## reaction Mo((CH3)3CN)2(N(CH3)2)2* → Mo((CH3)3CN)2(CH3NCH2)(N(CH3)2)* + H* on Mo(110) precovered with 9.1 NH per nm², cell cross-section 1.75 nm^2
harmonic transition-state theory on r2SCAN+rVV10//rev-vdW-DF2 results
remark: the same calculation in rev-vdW-DF2 missed its lab check on clean surfaces' barriers; the layer rearranges into a higher form than its reference, and a lower one may exist; may be too fast, as any rise to the separated fragments isn't counted
log10 of the reactive sticking coefficient at 300 °C, neglecting site blocking by the layer: -5.3

## decomposition of surface-bound H2O to surface-bound OH and H on Ru(10-15) with 13.3 coadsorbed O atoms per nm², cell cross-section 1.35 nm^2
harmonic transition-state theory on r2SCAN+rVV10//rev-vdW-DF2 results
remark: the same calculation in rev-vdW-DF2 missed its lab check on clean surfaces' barriers; the barrier may be too high, as the path starts above the reactants' lowest state; the layer rearranges into a higher form than its reference, and a lower one may exist; the search may have missed a lower arrangement of the layer
log10 of the reactive sticking coefficient at 300 °C, neglecting site blocking by the layer: -14.2